Computed values

When RaLaZnRuO6 (Cm, No. 8) is calculated with r²SCAN, the largest on-site spin moment (sphere-integrated) is 1.51 μB. When Li8USe6 (R-3, No. 148) is calculated with r²SCAN, the largest on-site spin moment (sphere-integrated) is 2.00 μB. When Y2CuTiS5 (Cmc21, No. 36) is calculated with r²SCAN, the largest on-site spin moment (sphere-integrated) is 0.66 μB and the relative energy of the lowest-lying non-altermagnetic spin structure (lowest altermagnet taken as zero) is -45 meV per magnetic atom. We ran r²SCAN on Gd2UN4 (Pbam, No. 55) and found that its largest on-site spin moment (sphere-integrated) is 6.88 μB and its relative energy of the lowest-lying non-altermagnetic spin structure (lowest altermagnet taken as zero) is -3.2 meV per magnetic atom. We ran r²SCAN on YTaGe (I4/mmm) and found that its largest on-site spin moment (sphere-integrated) is 0.18 μB. We ran r²SCAN on Ti2CoNiIr2Ga2 (P-4m2, No. 115) and found that its largest on-site spin moment (sphere-integrated) is 1.54 μB. As measured, FeOF (P42/mnm) has an ordered moment of 4.8 μB (for Fe, 4.2 K). We ran r2SCAN+U+rVV10 on FeOF (iron oxyfluoride) (Pmmn, No. 59) and found that its largest on-site spin moment (sphere-integrated) is 3.98 μB. We ran r2SCAN+U on MgCrBO4 (Pnma) and found that its largest on-site spin moment (sphere-integrated) is 2.41 μB, its mean spin splitting ⟨ΔEs⟩ of the filled bands (topmost 1 eV) is 0.010 eV, its average spin splitting within 1 eV above the conduction band minimum is 0.012 eV and its relative energy of the lowest-lying non-altermagnetic spin structure (lowest altermagnet taken as zero) is -0.7 meV per magnetic atom. When GdOs2CP (Cmcm, No. 63) is calculated with r²SCAN, the largest on-site spin moment (sphere-integrated) is 6.97 μB. We ran r²SCAN on Bi2MgRuO6 (P21/c, No. 14) and found that its largest on-site spin moment (sphere-integrated) is 1.07 μB and its relative energy of the lowest-lying non-altermagnetic spin structure (lowest altermagnet taken as zero) is -6.9 meV per magnetic atom. We ran r²SCAN on Ti4CrSi3 (I4/mcm, No. 140) and found that its largest on-site spin moment (sphere-integrated) is 2.05 μB. We ran r2SCAN+U on La3MoO7 (P212121, No. 19) and found that its largest on-site spin moment (sphere-integrated) is 0.49 μB, its mean spin splitting ⟨ΔEs⟩ of the filled bands (topmost 1 eV) is 0.001 eV, its average spin splitting within 1 eV above the conduction band minimum is 0.003 eV and its relative energy of the lowest-lying non-altermagnetic spin structure (lowest altermagnet taken as zero) is 0.3 meV per magnetic atom. When Li5MoO5 (C2/m, No. 12) is calculated with r2SCAN+U, the largest on-site spin moment (sphere-integrated) is 0.50 μB. When FeIn2TeO8 (Cmmm, No. 65) is calculated with r2SCAN+U, the largest on-site spin moment (sphere-integrated) is 3.39 μB. When NpF4 (C2/c) is calculated with r2SCAN+U, the largest on-site spin moment (sphere-integrated) is 2.62 μB and the relative energy of the lowest-lying non-altermagnetic spin structure (lowest altermagnet taken as zero) is -0.6 meV per magnetic atom. When K2NaUSe4 (P2/m, No. 10) is calculated with r2SCAN+rVV10, the largest on-site spin moment (sphere-integrated) is 1.33 μB.